Calculations on a free-standing (101) slab of polar orthorhombic (Pca21) ZrO2 with 8 cation layers (P along [001], double-sided H2O adsorption (1 per face) with 1 H⁺ removed at P+ and re-adsorbed at P−, all per 37 Å² cell) with r2SCAN+rVV10 (remark: not checked against measurements) yield an avg. O bond length (O CN = 2, positive polar face) of 2.03 Å, a mean Bader charge qB of μ_2-O at the surface on the positive side of the polarization of -1.28 e, an avg. O bond length (O CN = 3, positive polar face) of 2.18 Å, a mean Bader charge qB of μ_3-O at the surface on the positive side of the polarization of -1.33 e, an average M–OH distance for OH bridging 2 metal centers on the P+ side of 2.23 Å and an average QTAIM charge of OH with 2 cation neighbors at the surface with positive polarization charge of -0.71 e. With HSE06 on r2SCAN+rVV10 geometries, we obtain for Ca and Ti co-doped wurtzite GaN (16.7% and 16.7% of cation sites, respectively) (unstressed, disorder represented by a single Ga32Ca8Ti8N48 quasirandom cell) (remark: this method missed its lab check) a calculated energy band gap (counting any defect levels) of 2.6 eV.